Calculated properties

thermal ALD of NiAl on Al/Ni-terminated NiAl(110) from Ni(Me-amd)2, then Al(N(CH3)2)3, then H2, doses: 10 Pa for 2 s then 100 Pa for 10 s then 100 Pa for 10 s, with 5 s purges, Me-amd: N,N'-dimethylacetamidinate
functional: a mean-field microkinetic model on rev-vdW-DF2 (worse than guessing on published processes)
remark: this model missed its lab check; growth from the precursor alone may be false; the precursor already loosens a ligand as it lands; the model has no sink for the precursor's carbon, so any that stays limits growth; unlimited, CVD-like growth from an endless supply of gas, off the film's composition, with solid C favoured; the amount may depend on the film's assumed reach
net growth per cycle (GPC) of Al at 400 °C: 12000 atoms/nm²
net growth per cycle (GPC) of Ni at 400 °C: 6700 atoms/nm²

CoAl thermal ALD (Co(acac)3 → AlH(CH<sub>3</sub>)<sub>2</sub>) on Al/Co-terminated CoAl(110), doses: 10 Pa for 2 s then 100 Pa for 10 s, with 5 s purges, acac: acetylacetonate
functional: a mean-field microkinetic model on r2SCAN+rVV10//rev-vdW-DF2 (worse than guessing on published processes)
remark: this model missed its lab check; the model has no sink for the precursor's carbon, so any that stays limits growth; the slab's lower magnetic state isn't used; the cycles deposit an excess of the co-reactant's metal, with solid C favoured; the co-reactant alone keeps depositing its own metal
net growth per cycle (GPC) of Al at 300 °C: 74 atoms/nm²
net growth per cycle (GPC) of Co at 300 °C: 0.00 atoms/nm²
net growth per cycle (GPC) of Al at 400 °C: 4100 atoms/nm²
net growth per cycle (GPC) of Co at 400 °C: 0.00 atoms/nm²

Al<sub>3</sub>Ta thermal ALD (TaF<sub>5</sub>/purge/Al(N(CH<sub>3</sub>)<sub>2</sub>)3/purge/H<sub>2</sub>/purge) on the Al-terminated (110) surface of Al<sub>3</sub>Ta, doses: 10 Pa for 2 s then 100 Pa for 10 s then 100 Pa for 10 s, with 5 s purges
functional: a mean-field microkinetic model on rev-vdW-DF2 (worse than guessing on published processes)
remark: this model missed its lab check; saturation is unsure, as dense layers rebuild the surface; self-limited growth, off the film's composition, with solid TaC favoured
net growth per cycle (GPC) of Al at 200 °C: 0.0097 atoms/nm²
net growth per cycle (GPC) of Ta at 200 °C: 0.46 atoms/nm²

thermal ALD of IrAl on Al/Ir-terminated IrAl(110) from Ir(acac)(CO)2, then AlH(CH3)2, doses: 10 Pa for 2 s then 100 Pa for 10 s, with 5 s purges, acac: acetylacetonate
functional: a mean-field microkinetic model on rev-vdW-DF2 (worse than guessing on published processes)
remark: this model missed its lab check; growth from the precursor alone may be false; the model has no sink for the precursor's carbon, so any that stays limits growth; no growth of IrAl, with solid C favoured; that may be false, as this functional puts deposition too far uphill
net growth per cycle (GPC) of Al at 200 °C: 0.00 atoms/nm²
net growth per cycle (GPC) of Ir at 200 °C: 0.00 atoms/nm²